{"formula": "EuAlF5", "sg": "Immm", "xc": "r²SCAN", "electrons per atom (filled shells, Eu 5d)": 0.6, "band centre from the valence band top (filled shells, Eu 5d) [eV]": -8.65, "electrons per atom (filled shells, Eu 4f)": 7.0, "band centre from the valence band top (filled shells, Eu 4f) [eV]": -0.09, "electrons per atom (filled shells, Al 3p)": 0.5, "band centre from the valence band top (filled shells, Al 3p) [eV]": -9.67}